Simulation summary

With mBEEF, we obtain for V4GaGe (space group P4/mmm) an average DOS within approximately ±0.2 eV of the Fermi level of 0.676 states/eV per atom. With r2SCAN+D3(BJ), we obtain for SrZnAsI (space group No. 166) (on the lattice of CaZnAsI) a minimum optical phonon frequency ω_min at the Γ point (imaginary modes negative) of 30.69 cm-1. Calculations on BaZn₄GeSi₂ (space group No. 123) with DFT-PBEsol yield an average DOS within approximately ±0.2 eV of the Fermi level of 0.215 states/eV per atom. Calculations on KCdTlCl₆ (space group No. 149) with DFT-HSE06 yield a volume of 31.1 Å³ per atom. With DFT-HSE06, we obtain for CsNaPdH2 (space group I4mm) (-1.5% biaxial strain in the (001) plane) a theoretical energy band gap of 0.80 eV. Calculations on Ag₂LiSbTe₄ (space group No. 121) with PET-OMAD-S (machine-learned potential) (remark: without LO-TO splitting) yield a maximum zone-center phonon frequency (no LO-TO splitting) of 319 cm-1. Calculations on Ti₈Ni₂AgPd (space group No. 139) with EAM (force field) yield a VRH shear modulus G of 34.28 GPa, a VRH Young's modulus of 93.22 GPa, a highest Gamma-point phonon wavenumber of the calculated cell of 292.4 cm-1, a ΔH_mix relative to Ti₄NiPd (P4/mmm) and Ti₄NiAg (P4/mmm) of 4.714 meV/atom, a Voigt-Reuss-Hill Poisson ratio ν_VRH of 0.360 and a polycrystalline longitudinal sound velocity of 5.098 km/s. With DFT-r2SCAN, we obtain for HfTiMnNi (space group No. 99) (on the lattice of HfTiMnRh) an average nearest-neighbor distance ⟨dNN⟩ of 2.653 angstrom and an average of the 14 shortest interatomic distances from the Ni site of 2.890 angstrom.